rhombohedral In4NP3 (space group R3m, no. 160) | r2SCAN | lattice parameter a 4.022 angstrom | unit-cell edge length c 39.56 angstrom | theoretical density 5.090 g/cm³ | mean nearest-neighbour distance 2.408 angstrom